{"compound": "SiH₂/c-TaN(100), clean surface, distorted", "system": "molecularly adsorbed at 0.65 per nm²", "method": "r²SCAN+rVV10", "remark": "the thin slab distorts; the surface is metastable, as it has a lower form; a bond of the surface opens", "shortest bond from adsorbate Si to surface Ta [Å]": 2.79, "shortest bond from adsorbate H to surface Ta [Å]": 2.00, "shortest bond from adsorbate Si to surface N [Å]": 1.68, "largest change in Si-H bond length on adsorption [Å]": 0.088}
{"compound": "SiBr₂I on the Si-terminated (101̄2) surface of TaSi₂", "method": "rev-vdW-DF2", "remark": "some starts fell apart, so it may be short-lived", "shortest Si–Ta bond length between adsorbate and surface [Å]": 2.57, "shortest I–Si bond length between adsorbate and surface [Å]": 3.08, "shortest I–Ta bond length between adsorbate and surface [Å]": 3.10, "maximum Br–Si bond distance in the adsorbate [Å]": 2.29, "d_Si–I of the adsorbed species [Å]": 2.72}